First-principles data

hexagonal WMoS2Se2 (P-6m2), biaxially strained by +0.5% in the (0001) plane by GFN1-xTB (tight binding) (remark: doubtful: it relaxed to a cell whose proportions differ from the given one's by over 8%) -> volume per atom 18.3 A^3/atom
tetragonal HgInGaTe4 (I-4), biaxially strained by +2.25% in the (001) plane by PET-OMAD-S (machine-learned potential) (remark: without LO-TO splitting) -> highest phonon wavenumber at q = 0 (without LO–TO splitting) 202 cm-1
orthorhombic Hf3MoN4 (Pmn21), uniaxial strain ∥ [001]: +1.6% by LDA -> lattice constant a 5.683 Å, lattice parameter b 5.941 Å, c 5.238 Å, ρ 12.91 g cm⁻³, ⟨d_NN⟩ 2.211 Å, shortest center-to-vertex distance in the Mo coordination polyhedron 2.199 Å
orthorhombic Rb2PdTe2 (Immm), biaxially strained by +3% in the (001) plane by PET-OMat-S (machine-learned potential) -> volume per atom 38.0 A^3/atom
rhombohedral CdZnSn2O6 (R3) by vdW-DF-C09 (remark: doubtful: it includes the strain energy of another functional's geometry) -> enthalpy of formation -1.60 eV/atom
SnSe2, sheet, +2.4% biaxial strain in its plane by SevenNet-0+D3(BJ) (machine-learned potential) (remark: without LO-TO splitting) -> highest phonon wavenumber at q = 0 (without LO–TO splitting) 188 cm-1
V4NiAs (P4/mcc) by PBE -> volume per atom 13.5 A^3/atom
monoclinic SnGeSb4S8 (Cm) by PBE (remark: doubtful: it includes the strain energy of another functional's geometry) -> enthalpy of formation -0.20 eV/atom